Within r²SCAN+rVV10, CsCuZrSe₃ [Cmcm, orthorhombic] is found to have an absolute value of eQV_zz/h at the copper nucleus of 6.14 MHz, a highest Cu NQR frequency of 3.13 MHz, an electric field gradient Vzz at Zr of 2.06 ×10²¹ V/m², a (Vxx − Vyy)/Vzz at the Zr site of 0.71, an absolute value of eQV_zz/h at the zirconium nucleus of 8.76 MHz and a highest Zr NQR frequency of 2.43 MHz.
BaCaZr₈(PO₄)₁₂ [P1̄, triclinic] was studied in DFT (r2SCAN), where its absolute value of eQV_zz/h at the calcium nucleus equals 4.64 MHz and its highest Ca NQR frequency equals 0.990 MHz.
BaPtAs [P-6m2] was studied in r²SCAN+rVV10, where its absolute value of eQV_zz/h at the arsenic nucleus equals 95.4 MHz and its highest As NQR frequency equals 47.7 MHz.
LaMnRu [Imma, orthorhombic] was studied in DFT (r2SCAN), where its absolute value of eQV_zz/h at the manganese nucleus equals 64.6 MHz, its highest Mn NQR frequency equals 18.0 MHz, its electric field gradient Vzz at Ru equals 15.2 ×10²¹ V/m², its (Vxx − Vyy)/Vzz at the Ru site equals 0.27, its absolute value of eQV_zz/h at the ruthenium nucleus equals 169 MHz and its highest Ru NQR frequency equals 50.0 MHz.